Calculated properties

Within LDA+SOC, Bi substituting for Ta in TaMoS3Se (P3m1) (1 in 4) is found to have a density of states within about 0.4 eV of the Fermi level of 0.209 states/eV per atom.
Si2GeSn (Pmma) was studied in DFT-LDA, where its density of states within about 0.4 eV of the Fermi level equals 0.130 states/eV per atom.
Within DFT (PBEsol), Au substituting for Ag in AgAl (R-3m, #166) (1-in-16 replacement) is found to have a density of states within about 0.4 eV of the Fermi level of 0.337 states/eV per atom.
Fe (I4/mmm, #139) was studied in DFT (PBE), where its density of states within about 0.4 eV of the Fermi level equals 1.273 states/eV per atom and its largest spin moment on one atom equals 1.583 μB. Experiment gives Fe (γ (fcc)) an ordered moment of 0.7 μB (for Fe, precipitates in fcc copper, 1.5-4.6 K, neutron diffraction).